aluminum substituting for zirconium near the interface of amorphous ZrO2 on amorphous Al2O3 (a-ZrO2 side, 0.7 Å from interface 1, site with 7 O nearest neighbors) was studied in DFT-r2SCAN (remark: one site in one model; includes a wider rearrangement of the stack; involves a charge at which the stack's own anions bond to each other; the same calculation in HSE06 missed its lab check), where its (+1/-1) charge transition level above the VBM of amorphous ZrO2 equals 0.49 eV.